Task: estimate the DFT-r2SCAN result for tetragonal TbNiBC in P4/nmm, tetragonal.
Answer: reflectance at 450 nm 46 %, reflectance at 550 nm 49 %, reflectance at 633 nm 49 % and reflectance at 650 nm 49 %

Q: What does DFT-r2SCAN give for Mg2PtSi2 in C2/m?
A: The C11 is 182 GPa, the C12 is 56.8 GPa, the C13 is 91.9 GPa, the C22 is 180 GPa, the C23 is 73.4 GPa and the C33 is 137 GPa.